Simulation summary

Compound  Space group  Theory  Result
Rb2KCrF6  Fm-3m  MS2  largest spin moment on one atom 2.717 μB
rhombohedral Al1 Bi1 O6 Sc2  No. 146  MACE-MPA-0+D3(BJ) (machine-learned potential)  lowest optical phonon at the zone centre (negative if imaginary) 131.2 cm⁻¹